Computed values

Crystal  Space group  Case  Method  Remark  Result
Yb substituting for Ga at the 180° domain wall on (10$\bar{1}$0) in wurtzite GaN  -  IDB*-type inversion domain wall (zigzag), defect in the 0 charge state, areal defect density 1/99 Å⁻²  HSE06 on r2SCAN+rVV10 geometries  not checked against measurements  defect binding energy at the domain wall, where positive values favor binding 0.105 eV; absolute energy difference between the two domains 0.000 eV
gas-phase dissociative ionization e⁻ + NiF(dmamp) → Ni(dmamp) + F⁺ + 2 e⁻  -  dmamp: 1-dimethylamino-2-methyl-2-propoxo  ωB97M-V//ωB97X-D3(BJ)  not checked against measurements  thermochemical threshold at 0 K 22.72 eV
polar orthorhombic (Pca21) Hf0.5Zr0.5O2 with Ga on 18.8% of the cation sites and compensating vacancies on 4.69% of the O sites  -  stress-free, one quasi-random Hf13Zr13Ga6O61 cell, lowest unconstrained path found for polarization reversal in 32 formula units  r2SCAN+rVV10  not checked against measurements  polarization switching barrier 76.5 meV per formula unit
bare Ir(111)  -  Cl atom (bonded to 3 Ir of the surface) of reacted SiCl4 (split into Cl3Si (on Ir) and Cl (on Ir)), coverage 0.98 per nm²  RPBE ΔSCF on r2SCAN+rVV10 geometries  its lab check passed, but had no case like this; other products may be lower  BE(Cl 2p3/2) relative to the Fermi edge with single-line experimental calibration 198.84 eV
cyclo[C(CHCH)CHCHCHCH] adsorbed on Rh(211)  -  -  r2SCAN+rVV10//rev-vdW-DF2  the same calculation in rev-vdW-DF2 missed its lab check; the slab's lower magnetic state isn't used  formation energy (reference species: CH$_{4}$(g), H$_{2}$(g)) 6.26 eV
amorphous InGaZnO$_{4}$ quenched at 270 K/ps  -  O atom (bonded to 2 In and 1 Ga; 1.85 Å from the defect) at an O vacancy holding two H (charge +2; as one H on metal and a hydroxyl; the missing O was bonded to 2 Ga and 1 Zn; nearest metals Ga at 1.8 Å, Zn at 1.9 Å, Ga at 2.4 Å, In at 2.8 Å and Zn at 3.6 Å)  r2SCAN  not checked against measurements; a learned potential made the glass; includes a lasting rearrangement of the glass; without the cell's charged background, about 0.2 eV higher per unit of positive charge; with the core hole its sign may differ  initial-state O 1s core-level shift (CLS) from the mean O binding energy in the defect-free film 0.13 eV; change in the atom's initial-state O 1s binding energy on introducing the defect 0.43 eV
β-Ga$_{2}$O$_{3}$  C2/m  Mo$_{Ga}$, q = +3, 4-fold coordinated Ga site, host Ga–O bond lengths 1.84–1.87 Å  r2SCAN  -  average Bader charge of 2 Ga atoms 3.4 Å from the defect center 1.99 e; Bader charge of one Ga atom 3.5 Å from the defect center 2.00 e; Bader charge of one Ga atom 3.6 Å from the defect center 1.99 e
amorphous Al$_{2}$O$_{3}$ with a surface OH density of 7.2 nm⁻²  -  F atom (bonded to Al of the surface; accepting an H bond from O; one of 2 alike) of reacted ClF3 (split into ClFO (with O from the slab, with no bond to the surface) and 2 × F (on Al)), coverage = 0.90/nm2  PBEsol ΔSCF on r2SCAN+rVV10 geometries  not checked against measurements; one small patch, and a learned potential made the glass; the surface is metastable, as it has a lower form; other products may be lower  core-level shift (CLS) of F 1s with respect to the mean over the distinct F atoms bound to Cl in the free ClF$_{3}$ molecule -4.21 eV
thermal ALD of TiAl on Al-terminated γ-TiAl(110) from TiF4, then Al(N(CH3)2)3, then H2  -  doses: 10 Pa for 2 s then 100 Pa for 10 s then 100 Pa for 10 s, with 5 s purges  a mean-field microkinetic model on rev-vdW-DF2 (worse than guessing on published processes)  this model missed its lab check; saturation is unsure, as dense layers rebuild the surface; no growth of TiAl, with solid TiC favoured; that may be false, as this functional puts deposition too far uphill  net Al growth per cycle at 100 °C 0.00 atoms/nm²; net Ti growth per cycle at 100 °C 0.00 atoms/nm²; net Al growth per cycle at 400 °C 0.00 atoms/nm²; net Ti growth per cycle at 400 °C 0.00 atoms/nm²
HfZrO4  Pc  W on Hf's site, an ordered alloy, in its lowest form at each charge  r2SCAN  not checked against measurements  min eig(P$_{ij}$), elastic dipole tensor, q = +2, E$_{F}$ − E$_{VBM}$ = 0 (positive for expansion) -10.0 eV; middle eigenvalue of the elastic dipole tensor, charge state +2, E$_{F}$ at the valence band maximum (positive for lattice expansion) -7.1 eV; P$_{max}$(q = +2, E$_{F}$ = E$_{VBM}$), largest eigenvalue of the elastic dipole tensor (positive = expansion) 0.8 eV
P21/c monoclinic phase of HfO$_{2}$ with Ba dopants at 3.12% of cation sites and charge-neutralizing O vacancies at 1.56% of sites  -  ε$_{xx}$ = ε$_{yy}$ = +3% referred to the polar phase's (111) plane, this phase's own lowest-energy orientation, one SQS realization, Hf$_{31}$BaO$_{63}$  r2SCAN+rVV10  -  volume per cation site 33.90 Å3; mean of the two in-plane normal stresses (positive in tension) 0.4 GPa
SiO2 on Si(001)  -  Si dangling bond (backed by three Si, a model of the Pb1 centre) with added H near the interface, 0.7 Å into the Si from interface 2  HSE06  one site in one model; shallow levels aren't counted; a lower structure may be missing  thermodynamically stable charge state across the entire band gap of Si 0.00 e
amorphous Si3N4 with 4.3 F and 4.3 NH per nm²  -  reaction Ru(tmm)(CO)3 → Ru(tmm)(CO)2* + CO (Ru(tmm)(CO)3 = tricarbonyl(trimethylenemethane)ruthenium), 1.16 nm² cell, gas at 10 Pa  transition-state theory on ωB97M-V//r2SCAN+rVV10  r2SCAN+rVV10 missed its lab check on sticking probabilities; its edge-sharing tetrahedra may be unusually reactive; one patch of a glass that a learned potential made; the slab has a lower form; with estimated vibrations  Arrhenius E$_{a}$ of the reaction from the adsorbed state at 250 °C 2.08 eV; log10 of the rate constant from the adsorbed state in s⁻¹ at 250 °C -6.8; decadic logarithm of the reverse reaction rate constant, k in s⁻¹, at 250 °C 2.0; log10 of the reaction probability at 250 °C -17.9
low quartz (SiO$_{2}$)  -  (Ge$_{Si}$–O$_{i}$) defect complex, charge +2, C1 symmetry, local vibrational mode: the only one, mainly a stretch of O-O  r2SCAN  its lab check passed, but had no case like this  harmonic frequency ω 1478 1/cm; ¹⁸O-labelled mode wavenumber in the harmonic approximation (label replacing the ¹⁶O of the defect) 1436 1/cm; harmonic LVM frequency (¹⁸O instead of ¹⁶O on one atom 1.22 Å away from the defect oxygen) 1438 1/cm
substrate-free Hf$_{0.5}$Zr$_{0.5}$O$_{2}$ film 6 cation layers thick, cut parallel to the ($\bar{1}$11) plane of the monoclinic P21/c crystal  -  Hf and Zr in alternate planes, bare, doped with 1 La for Hf and 1 interstitial H per 44 Å² cell, dopants in the outermost cation layer  PBEsol on r2SCAN+rVV10 geometries  the same calculation in r2SCAN+rVV10 missed its lab check  ΔE$_{seg}$ referenced to the film's central layers (negative if exothermic) -2.445 eV per La
reaction AlH(CH$_{3}$)$_{2}$Cl* + Cu* → Al(CH$_{3}$)$_{2}$Cl* + CuH* on Al-terminated θ-CuAl$_{2}$(001)  -  -  optB88-vdW//rev-vdW-DF2  this method puts whole depositions too far uphill; an adsorbate has partly split; the surface itself rearranges  reaction energy at infinite separation of the adsorbed species 0.02 eV
gaseous GeF4(PH3)⁺  -  doublet, in loosely held pieces, cation of: tetrafluoro(phosphine)germanium  ωB97X-D3(BJ)  -  zero-point energy correction 0.973 eV
amorphous 5:1:6 indium-gallium-zinc oxide  -  O atom (bonded to 1 In, 1 Ga and 2 Zn; 3.06 Å from the defect) at an O vacancy (charge 0; the missing O was bonded to 3 In and 1 Zn; nearest metals In at 1.5 Å, Zn at 1.8 Å, In at 2.3 Å, In at 2.9 Å and Zn at 3.3 Å)  r2SCAN  such values missed their lab check; a learned potential made the glass  ¹⁷O quadrupolar coupling constant C_Q 4.26 MHz; EFG tensor asymmetry 0.07
Co native oxide surface model: wurtzite CoO(0001), 5.7 OH/nm², all bridging  -  reaction HfCl4 → HfCl4* (between the inhibitors) at a full inhibitor layer of aniline (bound by aniline + OH* → C6H6N* + H2O; 3.6 per nm²), lateral cell area 1.40 nm², under 10 Pa of gas  transition-state theory on rev-vdW-DF2//r2SCAN+rVV10  not checked against measurements; a lower path may exist; from a constrained structure, not a true saddle; the top may be a constrained point on the way into the layer; this method nearly closes the oxide's gap; with estimated vibrations  log10 of the rate constant from the adsorbed state in s⁻¹ at 250 °C -4.5
amorphous In-Ga oxide (In:Ga = 1:5)  -  O atom (neighbours Ga at 1.84 Å (which has 4 O), Ga at 1.90 Å (5 O), Ga at 1.98 Å (6 O)), defect-free, quenched sample 1  LAK ΔSCF on r2SCAN geometries  not checked against measurements; a learned potential made the glass  ΔBE(O 1s) relative to the O mean in the defect-free film -0.23 eV
the gas-phase dissociative electron attachment e⁻ + Si(O)HMe → Si(O)H + CH3⁻  -  -  PBE0-D3(BJ)//ωB97X-D3(BJ)  not checked against measurements  thermochemical threshold at 0 K 3.58 eV
the second transition state in the aqueous cleavage of the Si-N bond of Si(NHSiH3)2F-NHSiH3 (a cluster model of silicon nitride) by water (helped by F⁻)  -  3 further explicit waters, etchant at 1 mol/L, associative path; at this point: 2 H transfers  ωB97M-V/SMD//B3LYP-D4  -  WBI of the Si–N bond to the leaving group 0.59; IAO atomic charge at the Si centre 1.77 e; partial charge on the leaving nitrogen from intrinsic atomic orbital analysis -1.07 e
a vacancy of Al at the 180° domain wall on (21-30) in wurtzite AlN  -  an IDB* with a kink every 2½ cells, whose step moves those kinks, charge -3, one defect per 82 Å² of wall  HSE06 on r2SCAN+rVV10 geometries  not checked against measurements; uncorrected for its images' field, which can attract the wall  defect binding energy at the domain wall, where positive values favor binding 0.604 eV; absolute energy difference between the two domains 0.000 eV
gaseous titanium tetrachloride (TiCl4)  -  Ti atom (bonded to 4 Cl), isolated molecule  RPBE ΔSCF on r2SCAN+rVV10 geometries  its calibration, in a metal, may not carry over; less sure for a transition metal in a compound  Ti 2p3/2 binding energy (referenced to the vacuum level, calibrated to one measured line) 464.60 eV